First-principles data

DFT-r2SCAN gives a Ga atom (bonded to 4 O; 3.87 Å from the defect) at interstitial H (charge -1; as H on metal; nearest metals In at 1.8 Å, Zn at 1.9 Å, Ga at 2.3 Å, In at 2.6 Å and In at 3.5 Å) in amorphous mixed oxide of indium, gallium and zinc in the atomic proportions 2:3:1 (remark: such values missed their lab check; a learned potential made the glass; usually not the lowest form at this charge; includes a lasting rearrangement of the glass) a ⁷¹Ga quadrupolar coupling constant C_Q of 16.3 MHz and an EFG asymmetry parameter η of 0.37.

HSE06 on r²SCAN geometries gives a Ga atom (bonded to 5 O; 3.59 Å from the defect) at an O vacancy (charge 0; the missing O was bonded to 2 In and 2 Ga; nearest metals Ga at 1.3 Å, In at 1.9 Å, In at 2.2 Å, Ga at 2.6 Å and Ga at 3.6 Å) in amorphous In-Ga oxide (In:Ga = 1:1) (remark: such values missed their lab check; a learned potential made the glass) a ⁷¹Ga quadrupolar coupling constant C_Q of -21.1 MHz.

HSE06 on r²SCAN geometries gives a Ga atom (bonded to 5 O; to 4 O without the defect; 3.50 Å from the defect) at an O vacancy holding one H (charge +1; as H on metal; the missing O was bonded to 3 Ga; nearest metals Ga at 1.7 Å, Ga at 1.9 Å, Ga at 2.3 Å, Ga at 3.0 Å and Ga at 3.7 Å) in amorphous Ga2O3 (remark: such values missed their lab check; a learned potential made the glass) a ⁷¹Ga quadrupolar coupling constant C_Q of -21.3 MHz.

LAK on r²SCAN geometries predicts that a Ga atom (bonded to 5 O; 3.75 Å from the defect) at an O vacancy with one H 2.3 Å away (charge -1; as H on metal; the missing O was bonded to 2 In and 2 Zn; the metals nearest to the vacant site are Zn at 1.6 Å, In at 1.8 Å, Zn at 1.9 Å, In at 2.3 Å and Ga at 3.4 Å) in amorphous InGaZnO4 (cooled at 270 K/ps) (remark: such values missed their lab check; a learned potential made the glass; it may ionize in a larger cell; metals trap two of the electrons, and in HSE06 such forms are almost never as stable as charge +1) has a ⁷¹Ga quadrupolar coupling constant C_Q of -15.3 MHz.

LAK on r²SCAN geometries predicts that a Ga atom (bonded to 5 O at 1.85 to 2.10 Å) in non-crystalline In-Ga oxide of metal composition In:Ga = 1:2 (undefected host, quenched structure no. 7) (remark: such values missed their lab check; a learned potential made the glass) has a ⁷¹Ga quadrupolar coupling constant C_Q of -28.5 MHz.

LAK on r²SCAN geometries gives a Ga atom (bonded to 4 O and 1 H; to 4 O without the defect; 1.73 Å from the defect) at an O vacancy holding one H (charge +1; as H on metal; the missing O was bonded to 1 In and 2 Ga; nearest metals Ga at 1.7 Å, Ga at 1.8 Å, In at 2.6 Å, Ga at 3.3 Å and In at 3.7 Å) in non-crystalline In-Ga oxide of metal composition In:Ga = 1:5 (remark: such values missed their lab check; a learned potential made the glass) a ⁷¹Ga quadrupolar coupling constant C_Q of 16.5 MHz.

DFT-r2SCAN predicts that a Ga atom (with a share of the trapped electrons; neighbours O at 1.85, 1.89 and 2.01 Å; nearest metal Ga at 2.41 Å; 2.44 Å from the defect) at interstitial H (charge -1; as a hydroxyl; nearest metals Ga at 2.4 Å, Ga at 2.5 Å, Ga at 2.6 Å, Ga at 3.1 Å and Ga at 3.2 Å) in non-crystalline Ga-Zn oxide of metal composition Ga:Zn = 5:1 (remark: such values missed their lab check; a learned potential made the glass; metals trap two of the electrons; includes a lasting rearrangement of the glass) has a ⁷¹Ga quadrupolar coupling constant C_Q of -32.2 MHz and an EFG asymmetry parameter η of 0.79.

r²SCAN with semicore states gives a Ga atom (bonded to 4 O at 1.82 to 1.90 Å) in non-crystalline In-Ga oxide of metal composition In:Ga = 3:1 (undefected host, quenched structure no. 7) (remark: such values missed their lab check; a learned potential made the glass) a ⁷¹Ga quadrupolar coupling constant C_Q of 15.2 MHz.

DFT-r2SCAN gives a Ga atom (bonded to 4 O; 3.05 Å from the defect) at an O vacancy (charge +2; the missing O was bonded to 1 In, 1 Ga and 1 Zn; nearest metals Ga at 2.0 Å, Zn at 2.3 Å, In at 2.8 Å, Ga at 3.1 Å and Zn at 3.1 Å) in amorphous In-Ga-Zn oxide (In:Ga:Zn = 1:4:1) (remark: such values missed their lab check; a learned potential made the glass; includes a lasting rearrangement of the glass) a ⁷¹Ga quadrupolar coupling constant C_Q of 9.3 MHz and an EFG asymmetry parameter η of 0.71.

HSE06 on r²SCAN geometries predicts that a Ga atom (neighbours O at 1.80, 1.85, 1.87 and 1.93 Å; nearest metal In at 3.11 Å; 2.45 Å from the defect) at interstitial H (charge +1; as a hydroxyl; nearest metals Ga at 2.4 Å, Zn at 2.7 Å, In at 2.7 Å, Ga at 2.8 Å and In at 3.2 Å) in amorphous mixed oxide of indium, gallium and zinc in the atomic proportions 3:2:1 (remark: such values missed their lab check; a learned potential made the glass) has a ⁷¹Ga quadrupolar coupling constant C_Q of -22.6 MHz and an EFG asymmetry parameter η of 0.75.

DFT-r2SCAN gives a Ga atom (bonded to 4 O; 3.20 Å from the defect) at an O vacancy (charge 0; the missing O was bonded to 2 Ga and 1 Zn; nearest metals Ga at 1.5 Å, Ga at 1.6 Å, Zn at 2.4 Å, Zn at 3.1 Å and Ga at 3.2 Å) in non-crystalline Ga-Zn oxide of metal composition Ga:Zn = 2:1 (remark: such values missed their lab check; a learned potential made the glass) a ⁷¹Ga quadrupolar coupling constant C_Q of 19.0 MHz and an EFG asymmetry parameter η of 0.25.

LAK on r²SCAN geometries predicts that a Ga atom (bonded to 4 O at 1.81 to 1.90 Å) in amorphous mixed oxide of indium, gallium and zinc in the atomic proportions 2:1:3 (undefected host, quenched structure no. 5) (remark: such values missed their lab check; a learned potential made the glass) has a ⁷¹Ga quadrupolar coupling constant C_Q of 19.2 MHz.

DFT-r2SCAN gives a Ga atom (bonded to 4 O; 3.22 Å from the defect) at an O vacancy holding one H (charge +1; as H on metal; the missing O was bonded to 1 In, 1 Ga and 2 Zn; nearest metals Ga at 1.8 Å, Zn at 2.2 Å, In at 2.5 Å, Zn at 2.9 Å and Ga at 3.2 Å) in amorphous mixed oxide of indium, gallium and zinc in the atomic proportions 1:1:2 (remark: such values missed their lab check; a learned potential made the glass) a ⁷¹Ga quadrupolar coupling constant C_Q of 18.5 MHz and an EFG asymmetry parameter η of 0.83.

r²SCAN with semicore states predicts that a Ga atom (bonded to 5 O at 1.85 to 2.12 Å) in non-crystalline In-Ga oxide of metal composition In:Ga = 2:1 (undefected host, quenched structure no. 8) (remark: such values missed their lab check; a learned potential made the glass) has a ⁷¹Ga quadrupolar coupling constant C_Q of -7.1 MHz.

LAK on r²SCAN geometries predicts that a Ga atom (bonded to 4 O; 3.53 Å from the defect) at an O vacancy (charge +2; the missing O was bonded to 4 In; nearest metals In at 2.2 Å, In at 2.5 Å, In at 2.6 Å, In at 2.7 Å and In at 3.1 Å) in amorphous mixed oxide of indium, gallium and zinc in the atomic proportions 3:1:1 (remark: such values missed their lab check; a learned potential made the glass; the sign means little, as η is near 1) has a ⁷¹Ga quadrupolar coupling constant C_Q of -15.0 MHz.

LAK on r²SCAN geometries predicts that a Ga atom (bonded to 4 O; 3.82 Å from the defect) at interstitial H (charge +1; as a hydroxyl; nearest metals Ga at 2.4 Å, Ga at 2.4 Å, Zn at 2.5 Å, Zn at 2.6 Å and Zn at 2.9 Å) in amorphous Ga-Zn oxide (Ga:Zn = 1:1) (remark: such values missed their lab check; a learned potential made the glass) has a ⁷¹Ga quadrupolar coupling constant C_Q of 22.7 MHz.

LAK on r²SCAN geometries predicts that a Ga atom (bonded to 4 O; 3.30 Å from the defect) at interstitial H (charge -1; as a hydroxyl; nearest metals Zn at 2.4 Å, Zn at 2.5 Å, Zn at 2.5 Å, Zn at 2.8 Å and Zn at 3.1 Å) in non-crystalline Ga-Zn oxide of metal composition Ga:Zn = 1:5 (remark: such values missed their lab check; a learned potential made the glass; it may ionize in a larger cell; metals trap two of the electrons, and in HSE06 such forms are almost never as stable as charge +1) has a ⁷¹Ga quadrupolar coupling constant C_Q of -13.0 MHz.